Calculated properties

r2SCAN predicts that Li2PaCoH8 (space group P2/m) has an electrons per atom (filled shells, H 1s) of 1.2 and a band centre from the Fermi level (filled shells, H 1s) of -5.35 eV.
r2SCAN gives intermetallic BaLaZn₄ (space group P6/mmm) an electrons per atom (filled shells, Zn 3d) of 10 and a band centre from the Fermi level (filled shells, Zn 3d) of -7.21 eV.
r2SCAN+rVV10 predicts that MnNb3Te6 (space group P6322) has an electrons per atom (filled shells, Te 5p) of 4.3 and a band centre from the Fermi level (filled shells, Te 5p) of -3.27 eV.
r2SCAN+rVV10 gives C36H30As2N2O4Pd (space group P-1) an electrons per atom (filled shells, N 2p) of 2.5, a band centre from the valence band top (filled shells, N 2p) of -7.20 eV, an electrons per atom (filled shells, H 1s) of 0.7, a band centre from the valence band top (filled shells, H 1s) of -5.49 eV, an electrons per atom (filled shells, Pd 4d) of 9.0 and a band centre from the valence band top (filled shells, Pd 4d) of -1.82 eV.
r2SCAN predicts that Pd2Pt5Cu (space group I4/mmm) has an electrons per atom (filled shells, Pd 4d) of 9.3, a band centre from the Fermi level (filled shells, Pd 4d) of -2.72 eV, an electrons per atom (filled shells, Pt 5d) of 8.9, a band centre from the Fermi level (filled shells, Pt 5d) of -3.34 eV, an electrons per atom (filled shells, Cu 3d) of 9.7 and a band centre from the Fermi level (filled shells, Cu 3d) of -2.21 eV.
r2SCAN+rVV10 predicts that the barium nickel germanide Ba₂NiGe (space group R3m) has an electrons per atom (filled shells, Ge 4p) of 3.8 and a band centre from the Fermi level (filled shells, Ge 4p) of -2.05 eV.
r2SCAN gives intermetallic Mg₆Ir₅In (space group Cmmm) an electrons per atom (filled shells, Ir 5d) of 8.6, a band centre from the Fermi level (filled shells, Ir 5d) of -2.05 eV, an electrons per atom (filled shells, In 5s) of 1.4, a band centre from the Fermi level (filled shells, In 5s) of -6.55 eV, an electrons per atom (filled shells, In 5p) of 2.9 and a band centre from the Fermi level (filled shells, In 5p) of -3.37 eV.
r2SCAN+rVV10 gives C₇H₄Cl₄FGaO (space group P2₁/m) an electrons per atom (filled shells, F 2p) of 5.3 and a band centre from the valence band top (filled shells, F 2p) of -5.26 eV.
r2SCAN+rVV10 predicts that the rubidium manganese zirconium selenide Rb₂MnZrSe₄ (space group Fddd) has an electrons per atom (filled shells, Rb 4p) of 6.0, a band centre from the valence band top (filled shells, Rb 4p) of -10.78 eV, an electrons per atom (filled shells, Mn 3d) of 5.3, a band centre from the valence band top (filled shells, Mn 3d) of -2.65 eV, an electrons per atom (filled shells, Zr 4d) of 2.9 and an electrons per atom (filled shells, Se 4p) of 4.8.
r2SCAN gives Ti8NiCu3 (space group P4/mmm) an electrons per atom (filled shells, Ti 3d) of 3.0, a band centre from the Fermi level (filled shells, Ti 3d) of -1.48 eV, an electrons per atom (filled shells, Ni 3d) of 8.8, a band centre from the Fermi level (filled shells, Ni 3d) of -2.57 eV, an electrons per atom (filled shells, Cu 3d) of 9.7 and a band centre from the Fermi level (filled shells, Cu 3d) of -3.52 eV.
r2SCAN predicts that Pd7BiSb2 (space group I4/mmm) has an electrons per atom (filled shells, Pd 4d) of 9.4, a band centre from the Fermi level (filled shells, Pd 4d) of -3.19 eV, an electrons per atom (filled shells, Bi 6s) of 1.7, a band centre from the Fermi level (filled shells, Bi 6s) of -11.40 eV, an electrons per atom (filled shells, Bi 6p) of 3.1 and a band centre from the Fermi level (filled shells, Bi 6p) of -4.33 eV.
r2SCAN+rVV10 gives C₁₅H₁₀F₂N₂O₅ (space group Pc) an electrons per atom (filled shells, C 2p) of 2.6, a band centre from the valence band top (filled shells, C 2p) of -5.01 eV, an electrons per atom (filled shells, H 1s) of 0.7, a band centre from the valence band top (filled shells, H 1s) of -5.58 eV, an electrons per atom (filled shells, O 2p) of 4.4 and a band centre from the valence band top (filled shells, O 2p) of -3.46 eV.
r2SCAN+rVV10 predicts that Pb2GeSbS5 (space group Cmc21) has an electrons per atom (filled shells, Sb 5s) of 1.9, a band centre from the Fermi level (filled shells, Sb 5s) of -9.32 eV, an electrons per atom (filled shells, Sb 5p) of 2.4, an electrons per atom (filled shells, S 3p) of 4.6 and a band centre from the Fermi level (filled shells, S 3p) of -3.89 eV.
r2SCAN predicts that LiMoO₆As (space group P2₁) has an electrons per atom (filled shells, Mo 4d) of 3.4, a band centre from the valence band top (filled shells, Mo 4d) of -4.07 eV, an electrons per atom (filled shells, As 4s) of 0.5, a band centre from the valence band top (filled shells, As 4s) of -8.71 eV, an electrons per atom (filled shells, As 4p) of 1.1 and a band centre from the valence band top (filled shells, As 4p) of -4.84 eV.
r2SCAN gives the lanthanum gold sulfide La₂AuS₄ (space group P2₁/c) an electrons per atom (filled shells, La 5d) of 1.8, an electrons per atom (filled shells, La 4f) of 0.2, a band centre from the valence band top (filled shells, La 4f) of -1.52 eV, an electrons per atom (filled shells, Au 5d) of 9.5, a band centre from the valence band top (filled shells, Au 5d) of -3.38 eV and an electrons per atom (filled shells, S 3p) of 4.6.
r2SCAN gives the potassium silver sulfide KAg₃S₂ (space group Fd3̄m) an electrons per atom (filled shells, K 3p) of 6.0, a band centre from the valence band top (filled shells, K 3p) of -13.21 eV, an electrons per atom (filled shells, Ag 4d) of 9.8, a band centre from the valence band top (filled shells, Ag 4d) of -3.53 eV, an electrons per atom (filled shells, S 3p) of 5.0 and a band centre from the valence band top (filled shells, S 3p) of -2.33 eV.
r2SCAN gives TaGeSi (space group P3₂12) an electrons per atom (filled shells, Si 3p) of 2.7 and a band centre from the Fermi level (filled shells, Si 3p) of -4.49 eV.
r2SCAN gives intermetallic La₂CuZn₃ (space group Pmm2) an electrons per atom (filled shells, Zn 3d) of 9.9 and a band centre from the Fermi level (filled shells, Zn 3d) of -7.33 eV.
r2SCAN predicts that La3NiPt2Zn3 (space group P-62m) has an electrons per atom (filled shells, Pt 5d) of 8.9, a band centre from the Fermi level (filled shells, Pt 5d) of -3.53 eV, an electrons per atom (filled shells, Zn 3d) of 10 and a band centre from the Fermi level (filled shells, Zn 3d) of -7.23 eV.
r2SCAN predicts that the manganese iron tin nitride Mn₂FeSnN (space group P4/mmm) has an electrons per atom (filled shells, Mn 3d) of 5.6, a band centre from the Fermi level (filled shells, Mn 3d) of -3.09 eV, an electrons per atom (filled shells, Fe 3d) of 6.6, a band centre from the Fermi level (filled shells, Fe 3d) of -2.92 eV, an electrons per atom (filled shells, Sn 5s) of 1.5 and a band centre from the Fermi level (filled shells, Sn 5s) of -8.54 eV.
r2SCAN predicts that the lanthanum ruthenium carbide La₈Ru₂C (space group C2/m) has an electrons per atom (filled shells, C 2p) of 3.1 and a band centre from the Fermi level (filled shells, C 2p) of -1.88 eV.
r2SCAN+rVV10 predicts that C₉H₆Br₃N (space group P1̄) has an electrons per atom (filled shells, Br 4p) of 5.0 and a band centre from the valence band top (filled shells, Br 4p) of -3.16 eV.
r2SCAN gives La4Ir4Ge3 (space group C2/c) an electrons per atom (filled shells, La 5d) of 2.1, a band centre from the Fermi level (filled shells, La 5d) of -2.86 eV, an electrons per atom (filled shells, La 4f) of 0.2, a band centre from the Fermi level (filled shells, La 4f) of -2.11 eV, an electrons per atom (filled shells, Ir 5d) of 8.0 and a band centre from the Fermi level (filled shells, Ir 5d) of -2.81 eV.
r2SCAN gives intermetallic ScZrNi₂ (space group Amm2) an electrons per atom (filled shells, Sc 3d) of 1.9, a band centre from the Fermi level (filled shells, Sc 3d) of -2.04 eV, an electrons per atom (filled shells, Zr 4d) of 3.2, a band centre from the Fermi level (filled shells, Zr 4d) of -2.29 eV, an electrons per atom (filled shells, Ni 3d) of 8.8 and a band centre from the Fermi level (filled shells, Ni 3d) of -2.21 eV.